Simulation summary

β-Si$_3$N$_4$(0001) surface with 6.0 NH$_2$ groups and 6.0 NH groups per nm², etch step (*N)2(*NH)SiCl + HF(g) + H2O(g) → (*N)2(*NH)SiF + HCl(g) + H2O(g) (HF replacing Cl, with H2O as the proton's relay), 1.50 nm² surface cell by HSE06-D3(BJ)//r2SCAN+rVV10 with a CCSD(T) cluster correction (remark: not checked against measurements) -> E(slab with both reactants co-adsorbed) − E(slab) − ΣE(isolated molecules) -1.32 eV
α-cristobalite SiO2(101) with 4.9 single silanols per nm², etch step (*O)2SiF2 + HCl(g) + H2O(g) → (*O)SiClF2 + *OH + H2O(g) (HCl breaking the Si-O back bond, with H2O as the proton's relay; once the site has reacted with 1 HF), 1.63 nm² cell by HSE06-D3(BJ)//r2SCAN+rVV10 (remark: not checked against measurements; a proton is already shared or passed in the adsorbed state) -> initial-state coadsorption energy E$_{coads}$ for both molecules (negative values indicate binding) -0.98 eV
amorphous Si$_2$N$_2$O with NH$_2$, OH and NH surface densities of 1.7, 3.4 and 3.4 nm⁻², respectively, etch step (*NH)2(*O)Si(OH) + HF(g) + H2O(g) → (*NH)2(*O)SiF + H2O(g) + H2O(g) (HF replacing OH, with H2O as the proton's relay), 1.18 nm² slab cell, reaction at the Si with starting bonds of 1.62 and 1.66 Å to O and 1.70 and 1.73 Å to N, of which the 1.62 Å one is cleaved by rev-vdW-DF2//r2SCAN+rVV10 (remark: not checked against measurements; one patch of a glass that a learned potential made; one site of one small amorphous model; the surface is metastable, as it has a lower form) -> E(slab with both reactants co-adsorbed) − E(slab) − ΣE(isolated molecules) -1.58 eV
hydrogen-terminated germanium (111) with one Ge-H bond per top-layer atom, etch step (*Ge)SiH(OH)2 + HF(g) + H2O(g) → *GeH + H2O(g) + SiHF(OH)2(g) (HF breaking the last Si-Ge back bond, with H2O as the proton's relay), 1.25 nm² surface cell by rev-vdW-DF2//r2SCAN+rVV10 (remark: not checked against measurements) -> E(slab with both reactants co-adsorbed) − E(slab) − ΣE(isolated molecules) -1.09 eV, ΔE$_{rxn}$ with reactants and products at infinite separation -1.08 eV, energy of reaction from infinitely separated reactants to surface-bound products prior to desorption -1.70 eV, E$_{des}$ (both gaseous products together) 0.62 eV